DFT results

- C16H13IN2S (P-1): r2SCAN+rVV10 mean Bader charge (C) 0.13 e, mean Bader charge (H) 0.10 e, mean Bader charge (N) -1.36 e, mean Bader charge (S) 0.21 e, mean Bader charge (I) -0.73 e
- Y3CuSiS7 (P63): r2SCAN mean Bader charge (Y) 2.04 e, mean Bader charge (Cu) 0.38 e, mean Bader charge (Si) 2.71 e, mean Bader charge (S) -1.32 e
- HfZr5N3 (Cmmm): r2SCAN mean Bader charge (Hf) 0.84 e, mean Bader charge (Zr) 1.03 e, mean Bader charge (N) -2.00 e
- Ti2PtCu (P4/mmm): r2SCAN mean Bader charge (Ti) 1.25 e, mean Bader charge (Pt) -1.84 e, mean Bader charge (Cu) -0.66 e
- Na5CoO2S (P4/mmm): r2SCAN mean Bader charge (Na) 0.84 e, mean Bader charge (Co) 0.28 e, mean Bader charge (O) -1.41 e, mean Bader charge (S) -1.67 e
- CsAgPaSe4 (P21/m): r2SCAN+rVV10 mean Bader charge (Cs) 0.79 e, mean Bader charge (Ag) 0.20 e, mean Bader charge (Pa) 2.13 e, mean Bader charge (Se) -0.78 e
- Mn6Co5Pt (Immm): r2SCAN mean Bader charge (Mn) 0.57 e, mean Bader charge (Co) -0.41 e, mean Bader charge (Pt) -1.39 e
- Pd6Au3Al (P21/m): r2SCAN mean Bader charge (Pd) -0.27 e, mean Bader charge (Au) -0.12 e, mean Bader charge (Al) 1.97 e